## MgPd₂In (Fm-3m), on the lattice of TiPd2In
LAK results
DOS within ~0.2 eV of EF: 0.368 states/eV per atom
average electron speed at the Fermi level: 10.01 10⁵ m/s

## TiNbGe (I4/mmm)
HSE06 results
DOS within ~0.2 eV of EF: 0.455 states/eV per atom

## Ta₅Zn (P-62m)
HSE06 results
DOS within ~0.2 eV of EF: 1.051 states/eV per atom

## WVSiGe₃ (Cm)
LAK results
DOS within ~0.2 eV of EF: 0.339 states/eV per atom

## Mn₂FeZn (P4/mmm)
PBEsol results
DOS within ~0.2 eV of EF: 0.792 states/eV per atom
average electron speed at the Fermi level: 2.567 10⁵ m/s
spin polarization near the Fermi level: 31.89 %
maximum local spin moment: 2.232 μB

## Ti₃RuRh₂ (P4/mmm)
r2SCAN results
DOS within ~0.2 eV of EF: 0.935 states/eV per atom

## AgSnBi (F-43m)
PBEsol results
DOS within ~0.2 eV of EF: 0.357 states/eV per atom
average electron speed at the Fermi level: 6.219 10⁵ m/s
GH: 7.89 GPa
Hill-averaged Young's modulus: 22.75 GPa
stiffness matrix element C11: 86.95 GPa
stiffness matrix element C12: 53.84 GPa

## Sr₂PtNi₃ (R-3m)
HSE06 results
DOS within ~0.2 eV of EF: 0.351 states/eV per atom

## HfZrCoNi (Amm2), +1% biaxial strain in the (001) plane
PBEsol results
DOS within ~0.2 eV of EF: 0.764 states/eV per atom
average electron speed at the Fermi level: 3.177 10⁵ m/s
E(ε) − E(0): 0.832 meV per atom
average in-plane stress (σxx + σyy)/2 (tensile > 0): 1.050 GPa

## Ti₃TaCN₃ (P4/mmm)
mBEEF results
DOS within ~0.2 eV of EF: 0.376 states/eV per atom

## VTa2N3 (R32)
HSE12 results
DOS within ~0.2 eV of EF: 0.021 states/eV per atom

## YRhC₂ (Amm2)
LDA results
DOS within ~0.2 eV of EF: 0.196 states/eV per atom

## VCu₃ (Pm-3m)
r2SCAN results
DOS within ~0.2 eV of EF: 0.531 states/eV per atom
average electron speed at the Fermi level: 4.014 10⁵ m/s
spin polarization near the Fermi level: -7.15 %
maximum local spin moment: 2.373 μB

## Na₂ZnSnSTe₃ (Cm)
vdW-DF results
DOS within ~0.2 eV of EF: 0.074 states/eV per atom

## Nb₂Mn₃Si (R-3m)
mBEEF results
DOS within ~0.2 eV of EF: 0.857 states/eV per atom
spin polarization near the Fermi level: -14.70 %
maximum local spin moment: 1.988 μB

## Ti₂LiSb₃ (P-4m2)
LDA (VWN) results
DOS within ~0.2 eV of EF: 0.748 states/eV per atom